{"compound": "wz-CoO(0001) with 5.7 bridging OH nm⁻², as a model of the native oxide on cobalt", "system": "bis(ethylcyclopentadienyl)ruthenium adsorbed on a full inhibitor layer of (dimethylamino)trimethylsilane (bound by SiMe3(NMe2) + H* → SiC3H9* + C2H7N; 2.8 per nm²), A = 1.40 nm² per cell", "method": "transition-state theory on HSE06-D3(BJ)//r²SCAN+rVV10", "remark": "not checked against measurements; with estimated vibrations", "log10 of the rate constant of molecular desorption in s⁻¹ (150 °C)": 11.8}
{"compound": "bare Ru(0001)", "system": "tetrakis(dimethylamido)hafnium adsorbed on a full inhibitor layer of octylphosphonic acid (bound by OctPO3H2 → PC8H18O3* + ½ H2; 5.7 per nm²), 1.57 nm² cell", "method": "transition-state theory on optB88-vdW//r²SCAN+rVV10", "remark": "not checked against measurements; with estimated vibrations", "log10 of the rate constant of molecular desorption in s⁻¹ (150 °C)": 10.9, "log10 of the rate constant of molecular desorption in s⁻¹ (250 °C)": 12.5}
{"compound": "clean W(110)", "system": "HfI4 adsorbed on a full inhibitor layer of butanethiol (bound by BuSH → C4H9S* + ½ H2; 6.1 per nm²), less one molecule per cell,, A = 1.48 nm² per cell", "method": "transition-state theory on r²SCAN+rVV10", "remark": "not checked against measurements; the reference layer relaxed to a lower form; with estimated vibrations", "log10 of the rate constant of molecular desorption in s⁻¹ (150 °C)": 12.6}
{"compound": "amorphous HfO₂ surface bearing 6.7 OH groups per nm²", "system": "HfCl4 adsorbed on a full inhibitor layer of benzoic acid (bound by PhCOOH + OH* → C7H5O2* + H2O; 5.0 per nm²), A = 1.19 nm² per cell", "method": "transition-state theory on HSE06-D3(BJ)//r²SCAN+rVV10", "remark": "not checked against measurements; one patch of a glass that a learned potential made; with estimated vibrations", "log10 of the rate constant of molecular desorption in s⁻¹ (150 °C)": 11.4, "log10 of the rate constant of molecular desorption in s⁻¹ (250 °C)": 12.4, "log10 of the rate constant of molecular desorption in s⁻¹ (350 °C)": 13.0}
{"compound": "clean Cu(111)", "system": "bis(ethylcyclopentadienyl)ruthenium adsorbed on a full inhibitor layer of octylphosphonic acid (bound by OctPO3H2 → PC8H18O3* + ½ H2; 5.4 per nm²), less one molecule per cell,, A = 1.48 nm² per cell", "method": "transition-state theory on optB88-vdW//r²SCAN+rVV10", "remark": "not checked against measurements; the reference layer relaxed to a lower form; with estimated vibrations", "log10 of the rate constant of molecular desorption in s⁻¹ (150 °C)": 11.8}
{"compound": "pristine TiN(100)", "system": "GaCl3 adsorbed on a full inhibitor layer of butanethiol (bound by BuSH → C4H9S* + ½ H2; 5.6 per nm²), less one molecule per cell,, A = 1.78 nm² per cell", "method": "transition-state theory on rev-vdW-DF2//r²SCAN+rVV10", "remark": "not checked against measurements; the reference layer relaxed to a lower form; with estimated vibrations", "log10 of the rate constant of molecular desorption in s⁻¹ (150 °C)": 12.6}
{"compound": "Si(100)-(2×1), with one H on each dimer atom", "system": "bis(tert-butylimido)bis(dimethylamido)molybdenum adsorbed, 2.36 nm² cell", "method": "transition-state theory on optB88-vdW//r²SCAN+rVV10", "remark": "not checked against measurements", "log10 of the rate constant of molecular desorption in s⁻¹ (150 °C)": 10.2, "log10 of the rate constant of molecular desorption in s⁻¹ (250 °C)": 12.0}
{"compound": "methylated amorphous SiO2 (a model of SiOCH), with 2.8 Si-CH3 and 1.4 OH per nm², carrying the product of O-H* + Mo(cht)(CO)3 → O-Mo(CO)3(cht·H)*", "system": "H2 adsorbed, A = 1.45 nm² per cell", "method": "transition-state theory on ωB97M-V//r²SCAN+rVV10", "remark": "not checked against measurements; one patch of a glass that a learned potential made; the precursor's own reaction is doubtful; the slab may have a lower form", "log10 of the rate constant of molecular desorption in s⁻¹ (250 °C)": 12.9, "log10 of the rate constant of molecular desorption in s⁻¹ (350 °C)": 12.9, "log10 of the rate constant of molecular desorption in s⁻¹ (450 °C)": 12.9}
{"compound": "Si₀.₅Ge₀.₅(100)-2×1 surface with one hydrogen atom bonded to each end of every dimer", "system": "GeCl4 adsorbed, A = 1.22 nm² per cell", "method": "transition-state theory on HSE06-D3(BJ)//r²SCAN+rVV10", "remark": "not checked against measurements; one random arrangement of the alloy", "log10 of the rate constant of molecular desorption in s⁻¹ (150 °C)": 10.9, "log10 of the rate constant of molecular desorption in s⁻¹ (250 °C)": 11.9, "log10 of the rate constant of molecular desorption in s⁻¹ (350 °C)": 12.5, "log10 of the rate constant of molecular desorption in s⁻¹ (450 °C)": 12.9}